hybrid DFT (HSE06) run on post-perovskite sodium zinc fluoride [Cmcm] finished: calculated electronic band gap = 6.63 eV
PBEsol+DMFT run on NbCu2Al [P4/mmm] finished: calculated electronic band gap = 0.00 eV
MS-B86bl run on Ca2Mg2TaNbN6 [P1], 2 + 2 superlattice finished: calculated electronic band gap = 1.55 eV
hybrid DFT (HSE06) run on MgZnC [P4/nmm], 1 + 1 superlattice finished: calculated electronic band gap = 1.52 eV
rSCAN run on ordered Cu2GeTe0.5S0.5Se2 [Cm], superlattice with 2/2 periodicity (remark: doubtful: the gap is so narrow that the bands may be crossed or inverted) finished: calculated electronic band gap = 0.10 eV
DFT (LDA) run on ordered In0.5Ga0.5P0.5Sb0.5 [P2221] finished: calculated electronic band gap = 0.00 eV
hybrid DFT (HSE06) run on Ni6SnSb [P-6m2], 1 + 1 superlattice finished: calculated electronic band gap = 0.00 eV
DFT (r2SCAN) run on ordered CaPdAlSi0.5Ge0.5 [Pm], superlattice with 2/2 periodicity finished: calculated electronic band gap = 0.00 eV